crystal  symmetry  case  method  remark  result
Ag$_7$Au$_2$InSn$_2$  P3m1  neutral nitrogen interstitial defect (N$_\text{i}$), supercell size: 48 atoms, reference: pure elements  BEEF-vdW  doubtful: it includes the strain energy of another functional's geometry  defect formation energy 2.39 eV
Np2Ni2In  P4/mbm  (100) surface, 7.0 Å film  DFT-PBEsol  not the ground state  surface energy 1.61 J/m2
Y3AsS2  Immm  -  DFT-r2SCAN  -  density of states within about 0.2 eV of the Fermi level 0.365 states/eV per atom
In$_3$Sc$_2$Te$_6$Y  C2/m  substitutional thallium on the indium site (Tl$_\text{In}$) (site 2 of 2), 1 out of 9  r2SCAN+rVV10  -  theoretical gap between filled and empty levels 0.000 eV